Calculated properties

r²SCAN+rVV10 predicts that defect chalcopyrite cadmium gallium telluride has an electron DOS mass of 0.40 m_e, an electron effective mass in the lightest direction of 0.30 m_e, a maximum directional electron effective mass of 0.40 m_e, an energy of the next band above the CBM at the same k-point, relative to the CBM of 0.12 eV, a m*_DOS,h of 1.19 m_e and a hole effective mass in the lightest direction of 0.57 m_e. DFT-r2SCAN predicts that Pb3O4 (P42/mbc) has an electron effective mass of 0.42 m_e. r²SCAN+rVV10 predicts that Tl₅Te₃ (I4/mcm) has a crystal density of 9.19 g cm⁻³, an energy relative to competing phases of -28 meV/atom, a cohesive energy of 2.75 eV/atom and a density of states at the Fermi energy of 0.31 per eV per atom. In experiments on it, the density is 9.29 g/cm³ (Cr5B3 type, X-ray density, X-ray diffraction). r²SCAN+rVV10 gives Li2GeSeS2 (Cmc21) a crystal density of 3.00 g cm⁻³, an energy relative to competing phases of -4 meV/atom and a cohesive energy of 3.68 eV/atom. r²SCAN+rVV10 predicts that La₃Ir₂C₂Br₂ (Immm) has a largest principal plasma frequency of 6.44 eV and a ħω_p,max − ħω_p,min of 5.86 eV. DFT-HSE06 predicts that LiV2ReO9 (P4/n) has a calculated smallest direct gap of 2.40 eV and a crystal density of 3.29 g cm⁻³. DD-r²SCANH with spin-orbit coupling gives SnF₃ (R3̄) a calculated band-gap energy of 6.5 eV. r²SCAN+rVV10 predicts that CoCu₂AgAu₇O₂ (R3m) has a magnetic moment per atom of 0.0 μB/atom. rev-vdW-DF2 predicts that BiCdO₂I (I4mm) has a heat of formation of -1.1 eV/atom. a calculation of effective masses (r²SCAN on HSE06's structure, without spin-orbit coupling) predicts that spinel cadmium gallate (Fd3̄m) has a hole effective mass in the lightest direction of 1.72 m_e, a hole effective mass in the heaviest direction of 1.72 m_e, an energy separation between the highest and second-highest valence bands at the VBM k-point of 0.31 eV, a smallest vertical gap to the next band up among states near the conduction band edge of 4.21 eV, a minimum energy spacing between the highest and second-highest valence bands near the band edge of 0.00 eV and a splitting between the spin-up and spin-down conduction band minima of 0.00 eV. DFT-r2SCAN predicts that SrPbTi₂O₆ (I4mm) has a mean atomic volume of 12 Å3/atom. DFT-HSE06 gives bismuth zinc titanate (R3) a mean atomic volume of 13 Å3/atom. r²SCAN+rVV10 predicts that potassium selenocyanate (P2₁/c) has a magnetic moment per atom of 0.0 μB/atom. r²SCAN+rVV10 predicts that BaBiPo8 (R-3m) has a fraction of incident solar radiation absorbed by a flat surface of 21 %, a −Re(ε)/Im(ε) at a wavelength of 532 nm of 5.12, a R(532 nm) of 92 %, a luminous transmittance in daylight (10 nm film) of 20 % and a polarised reflectance contrast ΔR at 532 nm of 4 points. DFT-HSE06 gives GeB₂O₅ (P3₂21) a calculated band-gap energy of 7.1 eV. r²SCAN+rVV10 gives WO₃N₂H₄ (P3₂21) a magnetic moment per atom of 0.0 μB/atom. the learned potential PET-MAD, at its own relaxed structure and not DFT's predicts that InNH₂ (Pmn2₁) has an equilibrium volume predicted by a machine-learned interatomic potential of 13.33 Å3/atom, a formation energy ΔEf with structures relaxed and evaluated by a machine-learned interatomic potential of -0.076 eV/atom and a MLIP energy above competing phases (MLIP-relaxed structures) of 167 meV/atom. r²SCAN+D4 gives NbHS₂ (P6₃/mmc) an electron effective mass of 0.79 m_e. vdW-DF-cx predicts that BiBrF₂ (Pmmn) has a heat of formation of -1.8 eV/atom. DFT-PBEsol gives Ga2SnO4 (Ama2) a heat of formation of -1.7 eV/atom. rev-vdW-DF2 gives Ca(OCN)2 (C2/m) a magnetic moment per atom of 0.0 μB/atom. DFT-PBEsol predicts that CsRh₂As₂ (I4/mmm) has a phonon-limited resistivity along the most conductive direction at room temperature of 16.33 μΩ·cm, a resistivity anisotropy ρ_max/ρ_min of 5.01, a ρph(77 K) from Ziman's resistivity formula of 3.72 μΩ·cm, a temperature coefficient of resistivity (TCR) due to electron-phonon scattering at room temperature of 0.36 % per K, a Drude transport lifetime τtr at room temperature of 19.9 fs and a PBEsol plasma energy of 3.32 eV. r²SCAN+rVV10 predicts that BiCdSe₂I (C2/m) has a magnetic moment per atom of 0.0 μB/atom. r²SCAN+rVV10, calibrated gives Cs₂SbBr₆ (Fm3̄m) a ¹²¹Sb isomer shift of -4.28 mm/s.